Simulation summary

zinc-blende gallium(III) arsenide in No. 216, (110) facet, 12.2 Å thin film | DFT-PBE | electron affinity χ 4.04 eV [measured: electron affinity = 4.07 eV (single crystal, (110) face, photoelectric threshold minus gap)]
GdScO3 in Pnma, (001) surface, 5.4 Å film | DFT-PBEsol | electron affinity χ 2.91 eV
Ga<sub>2</sub>TeSe in No. 160, sheet, 1 layer thick | PBEsol+D3 (remark: doubtful) | electron affinity χ 3.78 eV
NbNO in No. 109, (100) facet, 7.8 Å thin film | DFT-PBE | electron affinity χ 4.86 eV
CaPbTe2, (11-20) film, about 9 Å thick ({110} on the underlying cubic axes), with Se for the outermost Te | HSE06@PBE | electron affinity χ 2.80 eV
SnZnSe2 in R3m, sheet, 3 layers | PBE+D3(BJ) (remark: doubtful) | electron affinity χ 6.10 eV
BiSbSeTe<sub>2</sub> in No. 12, sheet, thickness of 2 layers | hybrid DFT (HSE06) | electron affinity χ 4.38 eV
GeSc2Te4 in I-4m2, (100) surface, 5.9 Å film | DFT-PBE | electron affinity χ 4.20 eV
GeBiSbTe4 in Pm, free-standing 2D crystal, number of layers: 1 | rev-vdW-DF2 (remark: doubtful) | electron affinity χ 5.01 eV
SiSn in No. 216, (110) facet, H-passivated thin film, t = 4.3 Å | DFT-PBE | electron affinity χ 3.12 eV
Mg2Cl3Br in P-6m2, (11-20) surface, 6.5 Å film | PBE+D3(BJ) | electron affinity χ 3.57 eV
wurtzite InN in P63mc, (10-10) surface, 9.2 Å film | r2SCAN+D3(BJ)-ATM | electron affinity χ 4.74 eV [measured: InN (P63mc): electron affinity = 5.8 eV]
cubic potassium silicofluoride in No. 225, (110) facet, 11.7 Å thin film | DFT-PBE | electron affinity χ 1.57 eV
GaInO<sub>3</sub> in No. 148, (0001) facet, 14.1 Å thin film | DFT-PBEsol | electron affinity χ 4.49 eV
alpha-cristobalite silicon dioxide in No. 92, (001) facet, 12.4 Å thin film | DFT-PBE | electron affinity χ 4.41 eV [measured: SiO2 (phase not stated): electron affinity = 0.9 eV]
Cd<sub>3</sub>Zn<sub>2</sub>S<sub>3</sub>Se<sub>2</sub> in No. 160, (11-20) facet, 8.1 Å thin film | DFT-PBE | electron affinity χ 4.07 eV